Calculated properties

(001)-oriented Cu₇GaAl₄ surface (P1̄), 19.0 Å film | HISS | calculated band gap 0.00 eV
(101̄0)-oriented LaScPd₂Ga₂ surface (P3̄m1), 3.8 Å film | DFT-PBEsol | work function Φ 4.24 eV
CdHgOSe (Pca2₁) | DFT-PBEsol | mean density of states in a window of roughly ±0.4 eV centred on EF 0.240 states/eV per atom
Sc₃InBi₂O₄ (Amm2) | DFT-r2SCAN | mean density of states in a window of roughly ±0.4 eV centred on EF 0.135 states/eV per atom
GdNi4As2 (P42/mnm), (100) surface, 3.6 Å film | DFT-PBEsol | magnetic moment 1.01 Bohr magnetons per atom
Ir₃PtAl₄ (P4/mmm), neutral vacancy on the Pt sublattice, 32-atom cell | DFT (LDA) | mean density of states in a window of roughly ±0.4 eV centred on EF 0.224 states/eV per atom
Ti2Ir2Co2ZnIn (P-4m2), Sn substituting for In, 1 in 4 | DFT-PBEsol | cell length a 4.269 Å | cell length c 6.076 Å | mean dopant–neighbour distance over the 8 closest atoms 2.649 Å | atomic volume change ΔΩ/Ω0 0.192 %
Na3SbCo2O6 (C2/m), (010) surface, 4.5 Å film | DFT-HSE06 (remark: doubtful: the result may owe much to the strain of another method's geometry) | calculated band gap 3.01 eV